r2SCAN+rVV10 with HSE06 band edges run on P63mc ZnS (0001)A [4H polytype]/Fm-3m CeO2 (111) heterojunction finished: valence band step from the substrate to the film = 1.73 eV, conduction band step from the substrate to the film = 1.70 eV
r2SCAN+rVV10 with HSE06 band edges run on I-42d MgGeAs2 (001)/F-43m InP (100) heterojunction (remark: not checked against measurements) finished: valence band step from the substrate to the film = 0.20 eV
r2SCAN+rVV10 with HSE06 band edges run on P63/mmc CuScO2 (11-20)/P-4m2 AlGaAs2 (001) [zincblende (100)] heterojunction (remark: this method missed its lab check) finished: valence band step from the substrate to the film = -2.08 eV, conduction band step from the substrate to the film = -0.18 eV
r2SCAN+rVV10 with dielectric-dependent hybrid r2SCAN band edges run on F-43m AlP (100)/F-43m CuCl (100) heterojunction, fit 2 (remark: this method missed its lab check) finished: valence band step from the substrate to the film = -0.10 eV
r2SCAN+rVV10 with HSE06 band edges run on Cmcm Sr3Sn2O7(100) on Pa-3 PtAs2(110) finished: valence band step from the substrate to the film = -2.59 eV, conduction band step from the substrate to the film = 0.89 eV
r2SCAN+rVV10 with HSE06 band edges run on P63/mmc BN(0001) on R-3m Bi2Te3(0001) finished: valence band step from the substrate to the film = -1.68 eV, conduction band step from the substrate to the film = 3.74 eV
r2SCAN+rVV10 with HSE06 band edges run on Pbcm TlF (100)/Pnnm FeSe2 (001) heterojunction finished: valence band step from the substrate to the film = -1.30 eV, conduction band step from the substrate to the film = 0.58 eV
r2SCAN+rVV10 with HSE06 band edges run on R-3m Bi2GeTe4 (0001)/P63/mmc MoSe2 (0001) heterojunction (remark: this method missed its lab check) finished: valence band step from the substrate to the film = 0.18 eV, conduction band step from the substrate to the film = -1.10 eV
r2SCAN+rVV10 with HSE06 band edges run on R-3m Bi2Te3 (0001)/I4/mmm K2MgH4 (001) heterojunction finished: valence band step from the substrate to the film = -0.11 eV, conduction band step from the substrate to the film = -4.57 eV
r2SCAN+rVV10 with HSE06 band edges run on I-42d AgInS2 (101)/I-42d CdGeAs2 (101) heterojunction, fit 2 (remark: this method missed its lab check) finished: valence band step from the substrate to the film = -0.57 eV, conduction band step from the substrate to the film = 0.43 eV
r2SCAN+rVV10 with HSE06 band edges run on Cmcm Gd3NbO7(100) on Fm-3m GeTe(110) (remark: 4f levels left out) finished: valence band step from the substrate to the film = -3.10 eV, conduction band step from the substrate to the film = 0.89 eV
r2SCAN+rVV10 with HSE06 band edges run on I4mm BaSrTi2O6(100) [perovskite (110)] on Pnnm PtO2(100) finished: valence band step from the substrate to the film = -1.19 eV, conduction band step from the substrate to the film = 0.05 eV
r2SCAN+rVV10 with dielectric-dependent hybrid r2SCAN band edges run on P-4m2 InGaAs2 (001) [zincblende (100)]/I-42d ZnGeAs2 (100) heterojunction, fit 3 (remark: not checked against measurements) finished: valence band step from the substrate to the film = -0.05 eV, conduction band step from the substrate to the film = -0.44 eV
r2SCAN+rVV10 with HSE06 band edges run on I41/a SrMoO4 (001)/P4/nmm Bi2OS2 (001) heterojunction finished: valence band step from the substrate to the film = -2.83 eV, conduction band step from the substrate to the film = 1.69 eV
r2SCAN+rVV10 with HSE06 band edges run on Fd-3m La2Sn2O7(100) on I4/mcm Ba3SiO5(001) finished: valence band step from the substrate to the film = -0.54 eV, conduction band step from the substrate to the film = -1.03 eV
r2SCAN+rVV10 with HSE06 band edges run on C2/m BiSe2 (10-1)/P42/nmc Zn3P2 (101) heterojunction finished: valence band step from the substrate to the film = -0.13 eV, conduction band step from the substrate to the film = -0.60 eV
r2SCAN+rVV10 with HSE06 band edges run on Pm-3m Sr3BiN (110)/Imma MgB7 (011) heterojunction (remark: this method missed its lab check) finished: valence band step from the substrate to the film = 0.94 eV
r2SCAN+rVV10 with HSE06 band edges run on F-43m SiC (111)B/P63/mmc Zr2N2S (0001) heterojunction finished: valence band step from the substrate to the film = 0.35 eV, conduction band step from the substrate to the film = 1.14 eV
DFT-HSE06 run on I-42d MgGeP2 (101)/I-42d CuAlSe2 (101) heterojunction, fit 2 (remark: this method missed its lab check) finished: valence band step from the substrate to the film = -0.26 eV
r2SCAN+rVV10 with HSE06 band edges run on P21/m HfSe3 (101)/Pbca ZnAs (010) heterojunction finished: valence band step from the substrate to the film = 0.16 eV, conduction band step from the substrate to the film = 0.06 eV
r2SCAN+rVV10 with HSE06 band edges run on F-43m BN (100)/P-4m2 AlGaAs2 (001) [zincblende (100)] heterojunction finished: valence band step from the substrate to the film = -2.34 eV, conduction band step from the substrate to the film = 1.71 eV
r2SCAN+rVV10 run on I-42d ZnSnSb2 (100)/F-43m GaSb (100) heterojunction, fit 2 (remark: not checked against measurements) finished: valence band step from the substrate to the film = 0.09 eV, conduction band step from the substrate to the film = -0.15 eV
r2SCAN+rVV10 with HSE06 band edges run on I-42d ZnSnAs2 (101)/I-42d AgInSe2 (101) heterojunction, fit 2 (remark: this method missed its lab check) finished: valence band step from the substrate to the film = 0.45 eV, conduction band step from the substrate to the film = 0.21 eV
r2SCAN+rVV10 run on I-42d CdSnP2 (100)/I-42d MgGeAs2 (001) heterojunction, fit 3 (remark: not checked against measurements) finished: valence band step from the substrate to the film = -0.09 eV